Formula  System  Method  Remark  Log10 of the gas pressure in bar (25 °C)  Log10 of the gas pressure in bar (100 °C)  Log10 of the gas pressure in bar (400 °C)
an extra Cl atom in amorphous W2C  mean over cells, most stable site half filled in equilibrium with ideal Cl2 gas  RPBE on rescaled r2SCAN geometries  not checked against measurements; a most stable site has a host atom moved to another place, and a lower one may have been missed; a site's energy may be too low, if the glass itself settled; a learned potential made the glass  77.9  64.2  39.8
single O atom inserted into amorphous VN  begun with parallel moments, mean over cells, most stable site half filled in equilibrium with ideal triplet O2 gas  DFT (PBEsol)  not checked against measurements; a most stable site has a host atom moved to another place, and a lower one may have been missed; the glass itself settled at a site, which makes this unsure; the magnetic state may change with the impurity at a site; a learned potential made the glass  -102.6  -80.1  -40.2
an extra O atom in amorphous Ru50Ti50  mean over cells, most stable site half filled in equilibrium with ideal triplet O2 gas  RPBE on rescaled r2SCAN geometries  not checked against measurements; a learned potential made the glass  -115.1  -90.1  -45.8